Calculated properties

Task: estimate the RPBE//r²SCAN+rVV10 result for the reaction O-H* + Mg(EtCp)2 → O-Mg(EtCp)* + EtCpH (first ligand exchange) on OH-terminated α-cristobalite SiO₂(101) with 4.9 OH nm⁻² as single silanols (computational cell spanning 1.63 nm^2) (remark: not checked against measurements; a ligand has slipped in that state).
Answer: energy of adsorption of the unreacted species (exothermic taken as negative) 0.61 eV